Computed values

Within DFT-HSE06, a neutral Al-site vacancy (V(Al)) (site 2 of 4) in InAl4P4As in Imm2 (30-atom cell, from the pure elements) (remark: doubtful: it includes the strain energy of another functional's geometry) is found to have a formation enthalpy of 5.22 eV.
Within HSE12s, the BaRh4Sn6 (001) surface in I-42m (14.4 Å film) is found to have a near-Fermi-level density of states (DOS, window half-width ≈ 0.2 eV) of 0.331 states/eV per atom.
NbPtS3Se in Pm was studied in r²SCAN+rVV10, where its near-Fermi-level density of states (DOS, window half-width ≈ 0.4 eV) equals 0.393 states/eV per atom.
the YNiIn (10-10) surface in P-62m (12.7 Å film) was studied in DFT-r2SCAN, where its E_vac − E_F equals 3.30 eV.
Within DFT-r2SCAN, the SnGe2SeTe2 (010) surface in Cm (8.3 Å film) is found to have a CBM depth below vacuum of 4.13 eV.
La2Fe2Al2C in C2/m was studied in HISS+SOC, where its near-Fermi-level density of states (DOS, window half-width ≈ 0.2 eV) equals 0.306 states/eV per atom.
Within DFT-r2SCAN, the CsNa2H2F (010) surface in Immm (9.2 Å film) is found to have a CBM depth below vacuum of 0.41 eV.
Substitutional Mg on the Zn site (Mg(Zn)) (site 1 of 3) in Hg2Zn3Se3Te2 in Cm (1 in 9) was studied in DFT-PBEsol, where its substitution energy equals -0.77 eV.
the AuAg3In (11-20) surface in R3m (5.9 Å film) was studied in DFT-r2SCAN, where its avg. NN distance r_NN equals 2.770 Å, its distance between the top and bottom atomic planes of the slab equals 5.427 Å and its minimum atomic pair distance r_min equals 2.675 Å.
Within DFT-PBEsol, a neutral Cl-site vacancy (V(Cl)) in K4MnCl6 in Im-3m (44-atom cell) is found to have a total spin moment m_s of the cell of 19 μB and a highest spin magnetic moment among all atomic sites of 4.432 μB.
The (010) surface of Sc2Pt4AlSi in Amm2 (8.8 Å film) was studied in optB88-vdW, where its E_vac − E_F equals 4.01 eV.
Within DFT-PBEsol, Ge substituting for Si (next to 2 Pd, 2 Si and 4 Ti) in ZrTi2PdSi4 in Pm (25% Ge) is found to have a near-Fermi-level density of states (DOS, window half-width ≈ 0.4 eV) of 0.486 states/eV per atom.
Within DFT-PBEsol, the La3PtTe2 (100) surface in I4/mmm (4.5 Å film) is found to have a theoretical electronic band gap of 0.00 eV.
Substitutional N on the C site (N(C)) in Ti2TlC MAX phase (1 in 8) was studied in DFT-r2SCAN, where its a-axis lattice constant equals 3.160 Å, its lattice parameter c equals 14.08 Å, its ⟨d_NN⟩ (dopant site, 6-fold coordination) equals 2.116 Å and its change in average atomic volume equals -0.545 %.
the NbPd4 (100) surface in I4/m (15.6 Å film) was studied in DFT-r2SCAN, where its E_vac − E_F equals 4.37 eV.
Ca4GeTe2S3 in C2 was studied in DFT-PBEsol, where its formation energy equals -1.55 eV per atom.
Within MVS, a slab model of the (001) surface of Mg2Pd4Sn3 (about 9 Å thick ({0001} on the underlying hexagonal axes), with Ga for the outermost Sn) is found to have an E_vac − E_F of 4.62 eV.
Within PET-OMat-S (machine-learned potential), TiW2NbO8 in Cmm2 (remark: doubtful: it relaxed to a cell whose proportions differ from the given one's by over 8%) is found to have a minimum optical phonon frequency ω_min at the Γ point (imaginary modes negative) of -123.3 cm^-1.
A neutral Fe vacancy (12-fold site) in ZrFe6P4 in P-6m2 (33-atom cell, from the pure elements) was studied in DFT-PBEsol, where its formation enthalpy equals 1.50 eV.
Substitutional La on the Ba site (La(Ba)) in BaPdNiO4 in Imma (1 in 4) was studied in r²SCAN+rVV10 (remark: doubtful: the moment doesn't fit the electron count, so bands are partly filled on this k-mesh), where its total spin moment m_s of the cell equals 8.556 μB and its highest spin magnetic moment among all atomic sites equals 1.635 μB.
Pt8PdAl2 in C2/m was studied in EAM (force field) (remark: without LO-TO splitting), where its maximum zone-center phonon frequency (no LO-TO splitting) equals 291 cm^-1.
Within MS-PBEl, a neutral Co-site vacancy (V(Co)) (14-fold site) in Ti5Co6Cu in C2/m (24-atom cell, from the pure elements) (remark: doubtful: it includes the strain energy of another functional's geometry) is found to have a formation enthalpy of 1.10 eV.
the OsSi2 (001) surface in Cmce (10.3 Å film) was studied in r²SCAN+rVV10, where its specific surface energy equals 2.47 J m-2.
Substitutional Hf on the Zn site (Hf(Zn)) in wurtzite ZnS (1 in 18) was studied in DFT-r2SCAN, where its substitution energy equals 1.70 eV.